DFT results

r2SCAN gives CaGaSi (P-6m2) (wavelength: 480, thickness: 10) a minimum ħω_p over polarizations of 3.55 eV, an E_p,mid/E_p,max of the three principal plasma energies of 1, a R at 480 nm of 48 %, a plasmonic quality factor −ε_1/ε_2 at 480 nm of 0.00, a L* value of 66 and a redness (a*) of -5. r2SCAN predicts that Ag1 Ca1 Cd1 (Pnma) has an enthalpy of formation of -0.34 eV atom⁻¹. r2SCAN gives Hf3MoC4 (R-3m) a total magnetic moment per atom of 0.00 μB per atom. r²SCAN+D4 gives F7 N1 Nb1 Ta1 (P21) a volume per atom of 17.6 Å³ per atom.